DFT results

MgCd4Se5 (I-4) | r²SCAN+rVV10 | E_form -0.9 eV atom⁻¹